With r²SCAN, we obtain for an Al-for-Si substitution (AlSi) in β-Si3N4 (overall spin moment 1 μB when the defect charge is 0, 0 μB when it is -1) (remark: from an extrapolated curve; such values missed their lab check) a ΔE_rel at q = 0, initial geometry q = -1 of 0.34 eV and a SHR in charge state 0, from the geometry of charge state -1 of 5.0.

Calculations on a Ga–H defect pair (Ga_{Si}–H_{i}) in α-quartz SiO2 (space group P3221) (overall spin moment 0 μB when the defect charge is 0, 1 μB when it is -1) with DD-r2SCAN (remark: it has rearranged away from the named sites; one charge is never the lowest (negative U); such values missed their lab check) yield a ΔE_rel at q = 0, initial geometry q = -1 of 3.03 eV.

Calculations on a Nb–vacancy defect pair (NbHf–VO) in monoclinic HfO2 (space group P21/c) (O site with 4 Hf ligands, mean bond length 2.20 Å, net spin moment 1 μB when the charge is 0 and 2 μB when it is -1) with r²SCAN (remark: such values missed their lab check) yield a ΔE_rel at q = 0, initial geometry q = -1 of 0.77 eV, a SHR in charge state 0, from the geometry of charge state -1 of 15, an effective harmonic phonon energy of the q = 0 potential energy curve in the 0/-1 configuration coordinate diagram of 41 meV, a ΔE_rel at q = -1, initial geometry q = 0 of 0.73 eV, a SHR in charge state -1, from the geometry of charge state 0 of 15 and an effective harmonic phonon energy of the q = -1 potential energy curve in the 0/-1 configuration coordinate diagram of 40 meV.

With HISS, we obtain for a Hg-for-Zr substitution (HgZr) in m-ZrO2 (spin magnetic moments of 1 and 0 μB in charge states +1 and 0, respectively, metastable in charge state +1) (remark: such values missed their lab check) a ΔE_rel at q = +1, initial geometry q = 0 of 1.00 eV, a SHR in charge state +1, from the geometry of charge state 0 of 25, an effective harmonic phonon energy of the q = +1 potential energy curve in the +1/0 configuration coordinate diagram of 33 meV, a ΔE_rel at q = 0, initial geometry q = +1 of 1.12 eV, a SHR in charge state 0, from the geometry of charge state +1 of 30 and an effective harmonic phonon energy of the q = 0 potential energy curve in the +1/0 configuration coordinate diagram of 32 meV.

With HISS, we obtain for a S-for-Si substitution (SSi) in 4H-SiC (space group P63mc) (cubic-like Si lattice site (k), N↑ − N↓ = 0 at charge 0 and 1 at charge -1 (moments in μB), local-minimum but not lowest-energy structure at charge 0) (remark: such values missed their lab check) a ΔE_rel at q = 0, initial geometry q = -1 of 0.59 eV, a SHR in charge state 0, from the geometry of charge state -1 of 7.1, an effective harmonic phonon energy of the q = 0 potential energy curve in the 0/-1 configuration coordinate diagram of 79 meV, a ΔE_rel at q = -1, initial geometry q = 0 of 0.53 eV, a SHR in charge state -1, from the geometry of charge state 0 of 7.0 and an effective harmonic phonon energy of the q = -1 potential energy curve in the 0/-1 configuration coordinate diagram of 70 meV.

Calculations on Fe at an interstitial site (Fe_{i}) in Si-I (overall spin moment 3 μB when the defect charge is +1, 2 μB when it is 0) with DD-r2SCAN (remark: this level is far from its measurements; such values missed their lab check) yield a ΔE_rel at q = +1, initial geometry q = 0 of 0.10 eV, a SHR in charge state +1, from the geometry of charge state 0 of 3.9, an effective harmonic phonon energy of the q = +1 potential energy curve in the +1/0 configuration coordinate diagram of 25 meV, a ΔE_rel at q = 0, initial geometry q = +1 of 0.10 eV, a SHR in charge state 0, from the geometry of charge state +1 of 3.7 and an effective harmonic phonon energy of the q = 0 potential energy curve in the +1/0 configuration coordinate diagram of 26 meV.

With DD-r2SCAN, we obtain for F at an interstitial site (F_{i}) in wurtzite GaN (overall spin moment 1 μB when the defect charge is 0, 0 μB when it is -1) (remark: one charge is never the lowest (negative U); from an extrapolated curve; such values missed their lab check) a ΔE_rel at q = 0, initial geometry q = -1 of 1.45 eV and a SHR in charge state 0, from the geometry of charge state -1 of 66.

With DD-r2SCAN, we obtain for N on Al's site in wurtzite AlN (space group P63mc) (net spin 1 μB at charge -3 and 0 μB at charge -4, in a metastable form at charge -3) (remark: an unsure charge correction; such values missed their lab check) a ΔE_rel at q = -3, initial geometry q = -4 of 1.68 eV and a ΔE_rel at q = -4, initial geometry q = -3 of 1.26 eV.

With HISS, we obtain for a Ga vacancy (VGa) in InGaZnO4 (indium gallium zinc oxide) (space group P2/m) (cation-ordered structure, total magnetic moment 1 μB for q = -2 and 0 μB for q = -3) (remark: one charge is never the lowest (negative U); the same atoms are lower as another defect; such values missed their lab check) a ΔE_rel at q = -2, initial geometry q = -3 of 1.27 eV, a SHR in charge state -2, from the geometry of charge state -3 of 50, an effective harmonic phonon energy of the q = -2 potential energy curve in the -2/-3 configuration coordinate diagram of 22 meV, a ΔE_rel at q = -3, initial geometry q = -2 of 1.50 eV, a SHR in charge state -3, from the geometry of charge state -2 of 44 and an effective harmonic phonon energy of the q = -3 potential energy curve in the -2/-3 configuration coordinate diagram of 30 meV.

Calculations on the O self-interstitial (O_{i}) in sapphire (Al2O3) (overall spin moment 1 μB when the defect charge is +1, 0 μB when it is 0) with HSE06 (remark: such values missed their lab check) yield a ΔE_rel at q = +1, initial geometry q = 0 of 1.46 eV, a SHR in charge state +1, from the geometry of charge state 0 of 30, an effective harmonic phonon energy of the q = +1 potential energy curve in the +1/0 configuration coordinate diagram of 40 meV, a ΔE_rel at q = 0, initial geometry q = +1 of 1.81 eV, a SHR in charge state 0, from the geometry of charge state +1 of 30 and an effective harmonic phonon energy of the q = 0 potential energy curve in the +1/0 configuration coordinate diagram of 55 meV.

With r²SCAN, we obtain for a Bi–vacancy defect pair (BiGe–VGe) in diamond-cubic Ge (overall spin moment 2 μB when the defect charge is -1, 1 μB when it is -2) (remark: the spin is unsure; depends on the cell's size; such values missed their lab check) a ΔE_rel at q = -1, initial geometry q = -2 of 0.02 eV, a SHR in charge state -1, from the geometry of charge state -2 of 4.0, an effective harmonic phonon energy of the q = -1 potential energy curve in the -1/-2 configuration coordinate diagram of 5 meV, a ΔE_rel at q = -2, initial geometry q = -1 of 0.03 eV, a SHR in charge state -2, from the geometry of charge state -1 of 4.4 and an effective harmonic phonon energy of the q = -2 potential energy curve in the -1/-2 configuration coordinate diagram of 6 meV.

Calculations on a Ga vacancy (VGa) in monoclinic Ga2O3 (Ga site with 4 O ligands, mean bond length 1.84 Å, net spin moment 2 μB when the charge is -1 and 1 μB when it is -2, metastable geometry at charge -1) with DD-r2SCAN (remark: one charge is never the lowest (negative U); such values missed their lab check) yield a ΔE_rel at q = -1, initial geometry q = -2 of 1.35 eV, a SHR in charge state -1, from the geometry of charge state -2 of 33, an effective harmonic phonon energy of the q = -1 potential energy curve in the -1/-2 configuration coordinate diagram of 36 meV, a ΔE_rel at q = -2, initial geometry q = -1 of 1.47 eV, a SHR in charge state -2, from the geometry of charge state -1 of 33 and an effective harmonic phonon energy of the q = -2 potential energy curve in the -1/-2 configuration coordinate diagram of 41 meV.

With HSE06, we obtain for W on Hf's site in HfZrO4 (space group Pc) (net spin 1 μB at charge -3 and 0 μB at charge -4) (remark: such values missed their lab check) a ΔE_rel at q = -3, initial geometry q = -4 of 1.18 eV, a SHR in charge state -3, from the geometry of charge state -4 of 54, an effective harmonic phonon energy of the q = -3 potential energy curve in the -3/-4 configuration coordinate diagram of 17 meV, a ΔE_rel at q = -4, initial geometry q = -3 of 0.82 eV, a SHR in charge state -4, from the geometry of charge state -3 of 39 and an effective harmonic phonon energy of the q = -4 potential energy curve in the -3/-4 configuration coordinate diagram of 15 meV.